DFT results

monoclinic hafnium(IV) oxide, oxygen-site sulfur paired with hafnium-site lutetium, charge 0, spin 1/2, on the O site with 3 Hf at a mean 2.08 Å, about C1 symmetry, nucleus: O with 3 Hf at 2.12 to 2.24 Å and 1 Lu at 2.29 Å, 2.89 Å from the atom with the most spin by PBEsol on HSE06 geometries (remark: this charge is never the stable one) => isotropic hyperfine parameter a for ¹⁷O -12.2 MHz, A_dip(¹⁷O) (A∥ = A_iso + 2A_dip) -7.08 MHz, ¹⁷O CQ 0.36 MHz, Voronoi atomic spin population ρ 0.049 electrons
monoclinic ZrO2 (P21/c), Si on Zr's site next to a vacancy of O, charge -1, spin 1/2, on the O site with 3 Zr at a mean 2.09 Å, about C1 symmetry, nucleus: O with 1 Si at 1.72 Å and 2 Zr at 2.11 to 2.15 Å, 1.72 Å from the atom with the most spin by DD-PBE0 on HSE06 geometries => isotropic hyperfine parameter a for ¹⁷O -7.65 MHz, A_dip(¹⁷O) (A∥ = A_iso + 2A_dip) -2.01 MHz, ¹⁷O CQ -2.41 MHz, Voronoi atomic spin population ρ 0.028 electrons
alpha-aluminum(III) oxide, oxygen-site fluorine paired with aluminum-site calcium, charge -1, spin 1/2, about C1 symmetry, nucleus: O with 4 Al at 1.82 to 2.04 Å, 2.03 Å from the atom with the most spin by DD-PBE0 on HSE06 geometries (remark: this charge is never the stable one) => isotropic hyperfine parameter a for ¹⁷O -151 MHz, A_dip(¹⁷O) (A∥ = A_iso + 2A_dip) -10.6 MHz, ¹⁷O CQ 2.39 MHz, Voronoi atomic spin population ρ 0.100 electrons